Calculated properties

r2SCAN predicts that the (100) surface of Ba$_{2}$SrWO$_{6}$ in I4/m (top layer O, then O and Ba$_{2}$SrWO$_{2}$, from the bulk band edges) has an ionization energy of 5.85 eV. HSE06 predicts that the (110) surface of inverse spinel MgGa$_{2}$O$_{4}$ in P4$_{1}$22 (top layer a half-occupied layer of Ga, then MgGaO$_{4}$, from the bulk band edges) has an ionization energy of 7.32 eV. r²SCAN+rVV10 predicts that the (11-1) surface of Mg$_{2}$Cd$_{2}$Te$_{3}$Se in C2 (top layer Mg, then Te, from the bulk band edges) has an ionization energy of 5.86 eV. HSE06 gives the (0001) surface of Ba(ClO$_{4}$)$_{2}$·3H$_{2}$O in P6$_{3}$/m (top layer O$_{3}$H$_{6}$, then O, from the bulk band edges) an ionization energy of 8.57 eV. r²SCAN+rVV10 predicts that the (010) surface of Ca$_{3}$MgTe$_{4}$ in Cmmm (top layer Ca$_{2}$Te$_{2}$, then CaMgTe$_{2}$, from the bulk band edges) has an ionization energy of 4.47 eV. HSE06 gives the (010) surface of Sr$_{2}$SnS$_{5}$ in P2$_{1}$2$_{1}$2 (top layer S, then SrS, from the bulk band edges) an ionization energy of 5.96 eV. Measurements on HgSe (F-43m) find an ionisation energy of 5.8 eV (photoelectric threshold). HSE06 predicts that the (11-20) surface of cinnabar-type HgSe (top layer Hg, then 2 Se and 2 Hg, from the bulk band edges) has an ionization energy of 5.81 eV. HSE06 predicts that the (100) surface of Pb2MgWO6 in Fm-3m (ending in half a plane of Pb2O2 over MgWO4, from the bulk band edges) has an ionization energy of 6.24 eV. HSE06 gives the (001) surface of Ag2ZnGeTe4 in I-4 (ending in half a plane of AgZn over 2 Te, from the bulk band edges) an ionization energy of 4.46 eV. r2SCAN gives the (010) surface of TiSn$_{9}$O$_{20}$ in C2/m (top layer 5 O, then TiSn$_{9}$O$_{10}$, from the bulk band edges) an ionization energy of 8.14 eV. HSE06 gives the (010) surface of MgSiAsP in Cc (top layer As, then Mg, from the bulk band edges) an ionization energy of 5.65 eV. r2SCAN gives the (100) surface of BaAg$_{2}$GeS$_{4}$ in I-42m (top layer 2 S, then BaAg$_{2}$Ge, from the bulk band edges) an ionization energy of 5.13 eV. HSE06 gives the (101) surface of K$_{2}$PO$_{3}$F in Pnma (top layer 2 O, then K, from the bulk band edges) an ionization energy of 6.71 eV. r2SCAN gives the (01-11) surface of Ba$_{3}$SrTa$_{2}$O$_{9}$ in P-3m1 (top layer BaO, then Ba, from the bulk band edges) an ionization energy of 3.83 eV. HSE06 gives the (0001) surface of Bi$_{2}$Ge$_{2}$S$_{5}$ in P-3m1 (top layer S, then Bi, from the bulk band edges) an ionization energy of 5.92 eV. r²SCAN+rVV10 predicts that the (10-10) surface of Na$_{2}$(NH$_{3}$)$_{2}$B$_{12}$H$_{12}$ in P-3m1 (top layer H, then H and NaN, from the bulk band edges) has an ionization energy of 6.93 eV. r²SCAN+rVV10 gives the (0001) surface of WMoSe$_{4}$ in P-6m2 (top layer Se, then W, from the bulk band edges) an ionization energy of 5.10 eV. r2SCAN gives the (102) surface of Cu4NiSi2S7 in P1 (ending in Cu2.5NiSi2 (out of Cu4NiSi2) over 7 S, from the bulk band edges) an ionization energy of 4.83 eV. r2SCAN gives the (010) surface of Ba$_{3}$Ga$_{4}$O$_{9}$ in P-1 (top layer O, then 2 Ga, from the bulk band edges) an ionization energy of 6.05 eV. HSE06 predicts that the (210) surface of In$_{3}$GaP$_{4}$ in P-43m (top layer P, then 2 In, from the bulk band edges) has an ionization energy of 5.26 eV. r2SCAN gives the (11-20) surface of Ba3AgBiO6 in R-3c (ending in Ba2O2 over Ba, from the bulk band edges) an ionization energy of 3.57 eV. r2SCAN gives the (001) surface of K2CrO4 in Pnma (ending in K over 2 O, from the bulk band edges) an ionization energy of 5.81 eV. r²SCAN+U gives the (010) surface of BiCrO$_{3}$ in Pnma (top layer a half-occupied layer of BiO, then O, from the bulk band edges) an ionization energy of 4.43 eV. HSE06 gives the (11-20) surface of CoSnO$_{3}$ in R3c (top layer O, then O and O, from the bulk band edges) an ionization energy of 7.56 eV.